First-principles data

At the GGA-PBEsol level, a Si-on-P substitution (Si_P) in zinc blende GaP (net charge -1 e) shows an onsite force constant Φii of the silicon atom along any direction of 13.5 eV/Å². According to GGA-PBEsol, a Si interstitial (Si_i) in zinc blende InAs (space group F-43m, #216) (net charge +2 e) (remark: the host's gap nearly or wholly closes in this functional) has an onsite force constant Φii of the silicon atom along any direction of 5.2 eV/Å². At the GGA-PBEsol level, a Si interstitial (Si_i) in BN (space group F-43m, #216) (charge state q = 0) (remark: from a small supercell, whose images affect the defect strongly) shows an on-site force constant of Si along the softest direction of 29.9 eV/Å², an on-site force constant of Si along the intermediate principal axis of 42.1 eV/Å² and a largest eigenvalue of the on-site force-constant matrix of Si of 42.6 eV/Å². According to HSE, a Si-on-Al substitution (Si_Al) in zinc blende AlP (net charge +1 e) has an onsite force constant Φii of the silicon atom along any direction of 14.7 eV/Å². According to GGA-PBEsol, a Si interstitial (Si_i) in zinc blende AlAs (net charge +2 e) has an onsite force constant Φii of the silicon atom along any direction of 4.8 eV/Å². At the GGA-PBEsol level, a Si-on-O substitution (Si_O) in α-Al2O3 (+4 charge state, Si relaxes to an interstitial-like position next to the vacated site) shows an on-site force constant of Si along the softest direction of 6.2 eV/Å², an on-site force constant of Si along the intermediate principal axis of 29.7 eV/Å² and a largest eigenvalue of the on-site force-constant matrix of Si of 35.0 eV/Å². According to HSE, a Si-on-Zn substitution (Si_Zn) in ZnInGaO4 (space group R3m, #160) (ordered structure, +2 charge state) (remark: its small supercell probably lowers the symmetry) has an on-site force constant of Si along the softest direction of 35.1 eV/Å², an on-site force constant of Si along the intermediate principal axis of 41.2 eV/Å² and a largest eigenvalue of the on-site force-constant matrix of Si of 41.3 eV/Å². At the r²SCAN level, a Si-on-Hf substitution (Si_Hf) in baddeleyite-type HfO2 (net charge -2 e) shows an on-site force constant of Si along the softest direction of 13.6 eV/Å², an on-site force constant of Si along the intermediate principal axis of 17.5 eV/Å² and a largest eigenvalue of the on-site force-constant matrix of Si of 20.2 eV/Å². According to GGA-PBEsol, a Si-on-As substitution (Si_As) in zinc blende BAs (net charge -1 e) has an onsite force constant Φii of the silicon atom along any direction of 19.1 eV/Å². According to GGA-PBEsol, a Si-on-N substitution (Si_N) in wurtzite GaN (net charge -1 e) has an on-site force constant of Si along the softest direction of 21.8 eV/Å², an on-site force constant of Si along the intermediate principal axis of 21.8 eV/Å² and a largest eigenvalue of the on-site force-constant matrix of Si of 22.5 eV/Å². According to r²SCAN, Si on Sb's site in zinc-blende GaSb (space group F-43m) (charge -1) has an onsite force constant Φii of the silicon atom along any direction of 10.8 eV/Å².